## ZrCuSi2 in P4/nmm, tetragonal, tantalum-on-zirconium substitution, doped with 25% tantalum
LDA results
mean density of states in a window of roughly ±0.4 eV centred on EF: 0.252 states/eV per atom

## BiSc2InN4 in P4/mmm, neutral Bi vacancy, 32-atom cell
PBE results
mean density of states in a window of roughly ±0.4 eV centred on EF: 0.134 states/eV per atom